First-principles data

compound, case, method, remark, result
substitutional P on the Al site at the Σ3 (111)[1-10] symmetric tilt grain boundary of CsCl-type RhAl, 1 solute atom per 0.61 nm², DFT (PBEsol), not checked against measurements, energy change on moving the solute from a substitutional site in bulk RhAl to the most stable segregation site -1.30 eV
Rh substitution for Al at the coincidence-lattice interface between RhAl(110) and O-terminated α-quartz SiO2(0001), "antisite occupying an Al site 1.0 Å from the interface plane, one per 1.25 nm², surface cells matched 10:6, rotated by 0°, SiO2 strained 0.9% and -1.1%", r2SCAN meta-GGA, "not checked against measurements; an idealized interface, with no sites tried inside the SiO2; the partner has distorted", segregation energy from substitutional solution in the RhAl bulk (negative when the solute is bound) 0.33 eV